DFT results

Calculations on the (100) surface of MgNiO3 in Pnma (10.2 Å film) with PBEsol yield an E_vac − EF of 6.21 eV.
Calculations on neutral interstitial Sb in Al6As5Sb in Pmm2 (supercell size: 48 atoms, reference: pure elements) with r2SCAN yield an E_form of 4.29 eV.
With MACE-MPA-0 (machine-learned potential), we obtain for Ag4SrBa3As2Sb2 in Cm a formation energy from the elements of -0.77 eV atom⁻¹.
Calculations on MnIn2AlZn2S8 in C2/m with PBEsol yield a formation energy from the elements of -0.73 eV atom⁻¹.
With PET-OMat-S (machine-learned potential), we obtain for a neutral Ti-on-Al antisite in TiAgAl2 in P4/mmm (32-atom cell, from the pure elements) an E_form of 0.47 eV.
With LDA, we obtain for a neutral vacant Ge site (next to 5 Ge, 1 Nb and 4 Ti) in NbTi3Ge8 in C222 (24-site supercell) an electronic density of states near the Fermi level (within about 0.4 eV) of 0.490 states/eV per atom.
With PET-OMAD-S (machine-learned potential), we obtain for GaTi4C2S in P-6m2 a formation energy from the elements of -1.11 eV atom⁻¹.
With MACE-MPA-0 (machine-learned potential), we obtain for a neutral vacant Ir site in IrBa2O4 in I4/mmm (supercell size: 35 atoms, reference: pure elements) an E_form of 0.29 eV.
Calculations on a neutral S interstitial in Mo3VS3Te5 in P1 (24-atom cell) with rMS-RPBEl (remark: doubtful: the cells may differ in a second way, such as a distortion that only some of them made, so their differences needn't come from the stated change) yield an electronic density of states near the Fermi level (within about 0.4 eV) of 0.315 states/eV per atom.
With N12, we obtain for the (010) facet of CsBC2F8 in P2_1/m (film thickness 3.8 Å) an electron affinity of 1.57 eV.
With HSE06, we obtain for a Pt-on-Ni substitution in NiRh2YSi2 in Imma (1 of 6 replaced) a substitution energy E_sub of -0.65 eV.
Calculations on AuMgBa2 in R3m with PET-OMat-S (machine-learned potential) yield a mean atomic volume of 44.6 Å³/atom.
With HSE06, we obtain for the (010) facet of VNbSb4 in Cm (film thickness 3.6 Å) an electronic density of states near the Fermi level (within about 0.2 eV) of 0.314 states/eV per atom, an electron spin polarization in an energy window around EF of -19.96 % and a largest atomic spin magnetic moment of 2.350 μB.
With r2SCAN, we obtain for the (010) facet of ScCa2SbO6 in P2_1/c (film thickness 8.5 Å) an IP of 6.39 eV.
Calculations on Ni9Zn2Sb in P4/mmm with PBEsol yield an electronic density of states near the Fermi level (within about 0.4 eV) of 1.060 states/eV per atom, an electron spin polarization in an energy window around EF of -29.62 % and a largest atomic spin magnetic moment of 0.429 μB.
With r2SCAN+D3(BJ)-ATM, we obtain for the (110) facet of Ru4MoHf5 in P4/mmm (film thickness 9.1 Å) an electronic density of states near the Fermi level (within about 0.2 eV) of 0.834 states/eV per atom.
Calculations on a slab cut parallel to the (001) plane of NiAgO2 (~7 Å thick, indexed on the ordered crystal's axes, outermost Ag replaced by Cu) with HSEsol yield a magnetic moment of 0.25 Bohr magnetons per atom.
Calculations on the (11-20) facet of TlScGeBr6 in P312 (film thickness 7.0 Å) with PBEsol yield an electron affinity of 3.79 eV.
With PBEsol, we obtain for a neutral Ta-on-Zn antisite in TaIrRhZn in I-4m2 (32-atom cell) an electronic density of states near the Fermi level (within about 0.4 eV) of 0.386 states/eV per atom.
Calculations on the (100) facet of W4TaTi3 in Cmm2 (film thickness 7.9 Å) with PBEsol yield a calculated E_gap of 0.00 eV.
Calculations on the (110) facet of Al8Ru in I4/mmm (film thickness 11.9 Å) with r2SCAN+SOC yield an electronic density of states near the Fermi level (within about 0.2 eV) of 0.461 states/eV per atom.
Calculations on the (001) facet of Bi2MgO6 in P4_2/mnm (film thickness 4.9 Å) with LDA yield an electron affinity of 6.35 eV.
With optB88-vdW, we obtain for the (001) facet of RhCa2N2 in I4/mmm (film thickness 6.1 Å) an electronic density of states near the Fermi level (within about 0.2 eV) of 0.925 states/eV per atom.
Calculations on a neutral vacant Zn site (site 2 of 3) in Zn4Cu3La2Mg in P-4m2 (40-site supercell) with PBEsol yield an electronic density of states near the Fermi level (within about 0.4 eV) of 0.691 states/eV per atom.